Calculated properties

Formula  Space group  Functional  Remark  Result
rhombohedral CoSnO3  R3c  PET-OMat-S (machine-learned potential)  not the ground state  GH 72.56 GPa; VRH-averaged elastic modulus E 189.9 GPa; elastic constant C11 279.0 GPa; elastic constant C12 132.0 GPa; elastic constant C13 114.0 GPa; elastic constant C33 226.0 GPa
trigonal MgZnO2  P3m1  vdW-DF2  -  GH 48.26 GPa; VRH-averaged elastic modulus E 126.9 GPa; elastic constant C11 177.0 GPa; elastic constant C12 84.79 GPa; elastic constant C13 80.86 GPa; elastic constant C33 178.9 GPa
triclinic In2AsO5  P-1  MACE-MPA-0 (machine-learned potential)  -  GH 40.54 GPa; VRH-averaged elastic modulus E 104.3 GPa; frequency of the highest optical mode at Γ in the computed cell 782.8 cm^-1; Poisson's ratio (Hill) 0.287; polycrystalline longitudinal sound velocity 4.865 km/s; speed of sound (shear waves, polycrystal) 2.659 km/s
orthorhombic SiC3  Imm2  PET-OMat-S (machine-learned potential)  -  GH 217.8 GPa; VRH-averaged elastic modulus E 508.1 GPa; mixing energy relative to Si and C in the P63/mmc structure 297.3 meV per atom; Poisson's ratio (Hill) 0.167; hardness (Vickers, empirical estimate) 32.88 GPa; polycrystalline longitudinal sound velocity 12.91 km/s